Computed values

| Crystal | Space group | System | Method | Result |
|---|---|---|---|---|
| RuCo2Ni2 | C2/m | - | GGA-PBEsol | D(E) averaged from about 0.2 eV below to about 0.2 eV above EF 1.392 states/eV per atom; spin polarisation near the Fermi level -21.96 %; highest spin magnetic moment among all atomic sites 1.523 Bohr magnetons |
| Pt5Pd2Zn | I4/mmm | substitutional Au on the Pt site (next to 8 Pt and 4 Zn), 1 in 25 | r²SCAN | D(E) averaged from about 0.4 eV below to about 0.4 eV above EF 0.937 states/eV per atom |